We ran r2SCAN on BaSrGe4 in Immm, orthorhombic and found that its modulus of the strontium nuclear quadrupole coupling e²Qq/h is 22.5 MHz, its highest ν_NQR(Sr) is 3.48 MHz, its electric field gradient (EFG) Vzz at germanium nuclei is 7.70 ×10²¹ V/m², its Ge quadrupolar asymmetry parameter ηQ is 0.87, its modulus of the germanium nuclear quadrupole coupling e²Qq/h is 36.5 MHz and its highest ν_NQR(Ge) is 5.69 MHz. We ran r2SCAN on HfPd6Al5 in Immm and found that its closest Pd–Al contact distance is 2.65 angstrom and its closest Hf–Pd contact distance is 2.74 angstrom. We ran r²SCAN+rVV10 on C2H10N2Nd2O16S4 in P-1, triclinic and found that its second-order elastic constant C24 is 2.1 GPa, its second-order elastic constant C25 is 2.8 GPa, its second-order elastic constant C26 is -3.3 GPa, its second-order elastic constant C34 is -4.6 GPa, its second-order elastic constant C35 is -11.1 GPa and its second-order elastic constant C36 is -1.0 GPa. When Sc5MgAu6 in Immm, orthorhombic is calculated with r2SCAN, the electric field gradient (EFG) Vzz at magnesium nuclei is -0.29 ×10²¹ V/m², the Mg quadrupolar asymmetry parameter ηQ is 0.42, the modulus of the magnesium nuclear quadrupole coupling e²Qq/h is 1.41 MHz and the highest ν_NQR(Mg) is 0.411 MHz. When Bi2Se2S in Immm is calculated with r²SCAN+rVV10, the elastic shear modulus is 19.8 GPa, the E is 50.0 GPa, the Poisson coefficient is 0.26, the mass per unit volume is 6.95 g/cm^3, the bulk modulus is 30.3 GPa and the Ranganathan–Ostoja-Starzewski anisotropy index is 4.1. When Ti2Rh3Ge in Cmmm, orthorhombic is calculated with r2SCAN, the DOS at the Fermi level is 0.84 per eV per atom. We ran r2SCAN on Hf3Ti4Bi2 in C2/m, monoclinic and found that its Hf 5d PDOS at EF (states/eV/Hf atom) is 0.65, its Ti 3d PDOS at EF (states/eV/Ti atom) is 0.86, its Bi 6s PDOS at EF (states/eV/Bi atom) is 0.015 and its Bi 6p PDOS at EF (states/eV/Bi atom) is 0.095. We ran r2SCAN on Y3Mg3Pd2Ag in P-62m, hexagonal and found that its Y 4d PDOS at EF (states/eV/Y atom) is 1.32, its Pd 4d PDOS at EF (states/eV/Pd atom) is 0.13 and its Ag 4d PDOS at EF (states/eV/Ag atom) is 0.049.